Crystal	Symmetry	System	observed	Method	Result
CdPbS2	R3m, rhombohedral	cell parameters taken from CdHgS2	-	SCAN+rVV10	theoretical smallest direct gap 1.394 eV
defect zincblende Si3P4	-	biaxial ε_∥ = -1.5%, (110) plane	-	PBE0-1/3	theoretical smallest direct gap 1.979 eV
CsLi2P	R-3m	-	-	r2SCANh	theoretical smallest direct gap 1.513 eV
BaGeTeO6	P-6c2, hexagonal	-	-	LDA	theoretical smallest direct gap 3.389 eV
Mg2C3	C2/m, monoclinic	+2.4% strain applied along the [001] axis	-	LDA	theoretical smallest direct gap 2.118 eV
SrCd2O3	Immm, orthorhombic	cell parameters taken from SrZn2O3	-	HSE06	theoretical smallest direct gap 2.737 eV
antiperovskite Ca3SnO	Pm-3m, cubic	biaxial ε_∥ = +1.5%, (110) plane	-	HSE06	theoretical smallest direct gap 0.370 eV; energy relative to the unstrained cell 4.418 meV/atom; mean in-plane stress, positive in tension 2.039 GPa
Ca2SnO4	Pbam	+1.5% biaxial strain in the (001) plane	unstrained Ca2SnO4 (Pbam): band gap 5.05 eV	HISS	theoretical smallest direct gap 5.597 eV; energy relative to the unstrained cell 5.057 meV/atom; mean in-plane stress, positive in tension 4.126 GPa